Q: What does r²SCAN+U give for CrV₂O₆ in P-1?
A: The average volume per atom is 12.5 Å³ per atom.